Simulation summary

amorphous Ga-Zn mixed oxide with a molar Ga-to-Zn ratio of 2:1, O atom (bonded to 2 Ga and 1 Zn; 2.93 Å from the defect) at interstitial H (charge +1; as a hydroxyl; nearest metals Ga at 2.4 Å, Zn at 2.5 Å, Ga at 2.5 Å, Ga at 2.6 Å and Zn at 3.3 Å) by r2SCAN (remark: such values missed their lab check; a learned potential made the glass) → ¹⁷O QCC (C_Q) 5.42 MHz, η (EFG) 0.75
amorphous In-Ga-Zn oxide (In:Ga:Zn = 1:4:1), O atom (bonded to 1 In, 1 Ga and 1 Zn at 1.89 to 2.07 Å), defect-free, quenched sample 3 by LAK on r²SCAN geometries (remark: such values missed their lab check; a learned potential made the glass) → ¹⁷O QCC (C_Q) 4.57 MHz
amorphous In-Ga oxide (In:Ga = 1:5), O atom (bonded to 4 Ga at 1.89 to 2.27 Å), defect-free, quenched sample 5 by r²SCAN with semicore states (remark: such values missed their lab check; a learned potential made the glass; the sign means little, as η is near 1) → ¹⁷O QCC (C_Q) 3.50 MHz
amorphous 3:1:1 indium-gallium-zinc oxide, O atom (bonded to 1 In and 2 Ga; 2.80 Å from the defect) at an O vacancy with one H 3.4 Å away (charge -1; as H on metal; the missing O was bonded to 2 In, 1 Ga and 1 Zn; the metals nearest to the vacant site are In at 1.9 Å, In at 1.9 Å, In at 2.5 Å, Zn at 2.5 Å and Ga at 3.3 Å) by r2SCAN (remark: such values missed their lab check; a learned potential made the glass; metals trap two of the electrons, and in HSE06 such forms are almost never as stable as charge +1) → ¹⁷O QCC (C_Q) 4.63 MHz, η (EFG) 0.44
amorphous In-Ga mixed oxide with a molar In-to-Ga ratio of 1:1, O atom (bonded to 2 In and 1 Ga; 2.37 Å from the defect) at an O vacancy holding one H (charge +1; as H on metal; the missing O was bonded to 2 In and 2 Ga; nearest metals Ga at 1.6 Å, In at 2.2 Å, In at 2.3 Å, Ga at 2.6 Å and Ga at 3.6 Å) by r2SCAN (remark: such values missed their lab check; a learned potential made the glass) → ¹⁷O QCC (C_Q) 4.81 MHz, η (EFG) 0.14
amorphous Ga-Zn mixed oxide with a molar Ga-to-Zn ratio of 1:5, O atom (bonded to 1 Ga and 3 Zn at 1.90 to 2.18 Å), pristine, quenched model 7 by LAK on r²SCAN geometries (remark: such values missed their lab check; a learned potential made the glass) → ¹⁷O QCC (C_Q) -3.97 MHz
amorphous In-Zn mixed oxide with a molar In-to-Zn ratio of 1:3, O atom (bonded to 1 In and 3 Zn at 1.96 to 2.14 Å), pristine, quenched model 6 by LAK on r²SCAN geometries (remark: such values missed their lab check; a learned potential made the glass) → ¹⁷O QCC (C_Q) -2.79 MHz
amorphous Ga-Zn mixed oxide with a molar Ga-to-Zn ratio of 1:2, O atom (bonded to 1 Ga and 2 Zn; to 1 Ga and 3 Zn without the defect; 2.80 Å from the defect) at interstitial H (charge +1; as a hydroxyl; nearest metals Zn at 2.4 Å, Zn at 2.5 Å, Ga at 2.6 Å, Zn at 2.7 Å and Ga at 3.4 Å) by LAK on r²SCAN geometries (remark: such values missed their lab check; a learned potential made the glass; includes a lasting rearrangement of the glass) → ¹⁷O QCC (C_Q) -3.34 MHz
amorphous In-Ga mixed oxide with a molar In-to-Ga ratio of 3:1, O atom (bonded to 3 In at 2.12 to 2.21 Å), pristine, quenched model 8 by r²SCAN with semicore states (remark: such values missed their lab check; a learned potential made the glass; the sign means little, as η is near 1) → ¹⁷O QCC (C_Q) 1.99 MHz
amorphous 1:3:6 indium-gallium-zinc oxide, O atom (bonded to 4 Zn; 3.43 Å from the defect) at an O vacancy with one H 2.9 Å away (charge -1; as H on metal; the missing O was bonded to 1 Ga and 3 Zn; the metals nearest to the vacant site are Zn at 1.7 Å, Ga at 1.7 Å, Zn at 1.7 Å, Zn at 2.6 Å and Zn at 2.9 Å) by LAK on r²SCAN geometries (remark: such values missed their lab check; a learned potential made the glass; metals trap two of the electrons, and in HSE06 such forms are almost never as stable as charge +1; the sign means little, as η is near 1) → ¹⁷O QCC (C_Q) 1.20 MHz
amorphous In-Zn mixed oxide with a molar In-to-Zn ratio of 2:1, O atom (bonded to 4 In; 2.66 Å from the defect) at an O vacancy holding one H (charge +1; as H on metal; the missing O was bonded to 3 In; nearest metals In at 2.1 Å, In at 2.2 Å, In at 2.5 Å, Zn at 3.1 Å and Zn at 3.1 Å) by HSE06 on r²SCAN geometries (remark: such values missed their lab check; a learned potential made the glass) → ¹⁷O QCC (C_Q) 1.40 MHz
amorphous 4:1:1 indium-gallium-zinc oxide, O atom (bonded to 3 In; 3.65 Å from the defect) at an O vacancy (charge +2; the missing O was bonded to 4 In; nearest metals In at 2.0 Å, In at 2.6 Å, In at 2.6 Å, In at 2.7 Å and In at 3.6 Å) by LAK on r²SCAN geometries (remark: such values missed their lab check; a learned potential made the glass; includes a lasting rearrangement of the glass) → ¹⁷O QCC (C_Q) 3.92 MHz
amorphous In-Ga-Zn oxide (In:Ga:Zn = 1:3:2), O atom (bonded to 1 In and 3 Zn; to 1 In and 2 Zn without the defect; 2.97 Å from the defect) at interstitial H (charge -1; as a hydroxyl; nearest metals Ga at 2.4 Å, Ga at 2.7 Å, Ga at 2.7 Å, In at 2.7 Å and In at 2.8 Å) by LAK on r²SCAN geometries (remark: such values missed their lab check; a learned potential made the glass; metals trap two of the electrons, and in HSE06 such forms are almost never as stable as charge +1) → ¹⁷O QCC (C_Q) -2.41 MHz
amorphous In-Ga oxide (In:Ga = 1:2), O atom (bonded to 3 Ga; 2.79 Å from the defect) at an O vacancy holding one H (charge -1; as H on metal; the missing O was bonded to 1 In and 3 Ga; nearest metals Ga at 1.4 Å, Ga at 2.0 Å, Ga at 2.3 Å, In at 3.1 Å and Ga at 3.3 Å) by r2SCAN (remark: such values missed their lab check; a learned potential made the glass; metals trap two of the electrons, and in HSE06 such forms are almost never as stable as charge +1) → ¹⁷O QCC (C_Q) -4.98 MHz, η (EFG) 0.83
amorphous 2:3:1 indium-gallium-zinc oxide, O atom (bonded to 1 In and 2 Ga; 3.39 Å from the defect) at an O vacancy with one H 2.9 Å away (charge -1; as H on metal; the missing O was bonded to 1 In and 2 Ga; the metals nearest to the vacant site are Ga at 1.4 Å, Ga at 1.6 Å, In at 2.2 Å, Ga at 2.8 Å and Ga at 3.5 Å) by LAK on r²SCAN geometries (remark: such values missed their lab check; a learned potential made the glass; metals trap two of the electrons, and in HSE06 such forms are almost never as stable as charge +1) → ¹⁷O QCC (C_Q) 4.73 MHz
amorphous 1:2:1 indium-gallium-zinc oxide, O atom (bonded to 1 In, 1 Ga and 2 Zn at 1.88 to 2.37 Å), pristine, quenched model 5 by LAK on r²SCAN geometries (remark: such values missed their lab check; a learned potential made the glass) → ¹⁷O QCC (C_Q) -2.41 MHz
amorphous Ga-Zn oxide (Ga:Zn = 5:1), O atom (bonded to 2 Ga and 1 Zn; 3.27 Å from the defect) at an O vacancy (charge +2; the missing O was bonded to 3 Ga; nearest metals Ga at 2.6 Å, Ga at 2.7 Å, Ga at 2.8 Å, Ga at 3.0 Å and Ga at 3.4 Å) by r2SCAN (remark: such values missed their lab check; a learned potential made the glass; the sign means little, as η is near 1) → ¹⁷O QCC (C_Q) -5.54 MHz, η (EFG) 0.98
amorphous Ga-Zn mixed oxide with a molar Ga-to-Zn ratio of 1:1, O atom (bonded to 3 Ga at 1.83 to 1.93 Å), pristine, quenched model 7 by LAK on r²SCAN geometries (remark: such values missed their lab check; a learned potential made the glass) → ¹⁷O QCC (C_Q) 5.34 MHz
InGaZnO4 (amorphous, low density, 5.24 g/cm³), O atom (bonded to 2 In and 2 Zn; 2.70 Å from the defect) at an O vacancy with one H 3.9 Å away (charge -1; as H on metal; the missing O was bonded to 2 In and 1 Ga; the metals nearest to the vacant site are In at 1.6 Å, In at 2.0 Å, In at 2.9 Å, In at 3.5 Å and Ga at 3.5 Å) by HSE06 on r²SCAN geometries (remark: such values missed their lab check; a learned potential made the glass; metals trap two of the electrons, and in HSE06 such forms are almost never as stable as charge +1) → ¹⁷O QCC (C_Q) -2.48 MHz
amorphous 2:1:3 indium-gallium-zinc oxide, O atom (bonded to 4 Zn; to 1 In and 3 Zn without the defect; 2.17 Å from the defect) at an O vacancy (charge +2; the missing O was bonded to 1 In and 3 Zn; nearest metals Zn at 1.9 Å, Zn at 2.1 Å, In at 2.5 Å, Zn at 2.6 Å and Zn at 3.1 Å) by LAK on r²SCAN geometries (remark: such values missed their lab check; a learned potential made the glass) → ¹⁷O QCC (C_Q) 3.02 MHz
amorphous In-Ga oxide (In:Ga = 2:1), O atom (bonded to 3 In and 1 Ga at 2.05 to 2.53 Å), defect-free, quenched sample 6 by LAK on r²SCAN geometries (remark: such values missed their lab check; a learned potential made the glass) → ¹⁷O QCC (C_Q) 3.96 MHz
amorphous 10:1:1 indium-gallium-zinc oxide, O atom (bonded to 3 In; to 4 In without the defect; 3.59 Å from the defect) at an O vacancy with one H 2.5 Å away (charge -1; as H on metal; the missing O was bonded to 3 In and 1 Ga; the metals nearest to the vacant site are Ga at 1.6 Å, In at 2.1 Å, In at 2.2 Å, In at 2.4 Å and In at 3.6 Å) by r2SCAN (remark: such values missed their lab check; a learned potential made the glass; the structure isn't a minimum in HSE06; metals trap two of the electrons, and in HSE06 such forms are almost never as stable as charge +1; the sign means little, as η is near 1) → ¹⁷O QCC (C_Q) -1.04 MHz, η (EFG) 0.96
amorphous 5:1:3 indium-gallium-zinc oxide, O atom (bonded to 2 In and 1 Ga; 2.68 Å from the defect) at interstitial H (charge -1; as a hydroxyl; nearest metals Zn at 2.6 Å, In at 2.6 Å, Ga at 2.6 Å, Zn at 2.6 Å and Ga at 2.7 Å) by r2SCAN (remark: such values missed their lab check; a learned potential made the glass; it may ionize in a larger cell; metals trap two of the electrons, and in HSE06 such forms are almost never as stable as charge +1; includes a lasting rearrangement of the glass; the sign means little, as η is near 1) → ¹⁷O QCC (C_Q) 5.08 MHz, η (EFG) 0.92
amorphous 3:2:1 indium-gallium-zinc oxide, O atom (bonded to 2 In, 1 Ga and 1 Zn; 2.73 Å from the defect) at interstitial H (charge +1; as a hydroxyl; nearest metals In at 2.5 Å, Zn at 2.5 Å, Zn at 2.8 Å, In at 2.9 Å and In at 3.0 Å) by LAK on r²SCAN geometries (remark: such values missed their lab check; a learned potential made the glass) → ¹⁷O QCC (C_Q) 2.48 MHz